compound, symmetry, system, functional, result
strontium calcium oxide (Sr2Ca3O5), "P21/m, monoclinic", -, DFT (r2SCAN), density 4.13 g/cm³; energy above competing phases 27 meV/atom; cohesive energy 5.50 eV/atom
barium copper gallium phosphide (BaCuGaP2), "Imma, orthorhombic", -, DFT (r2SCAN), density 5.35 g/cm³; energy above competing phases 11 meV/atom; cohesive energy 3.85 eV/atom; states at Fermi level 0.01 per eV per atom
lithium chromium nitride (LiCr3N4), "P63/mmc, hexagonal", no spin, DFT (r2SCAN), density 5.72 g/cm³; cohesive energy 4.47 eV/atom; states at Fermi level 0.406 per eV per atom
LiIn2Si2N5, "Cmc21, orthorhombic", -, DFT (r2SCAN), density 5.07 g/cm³; cohesive energy 4.74 eV/atom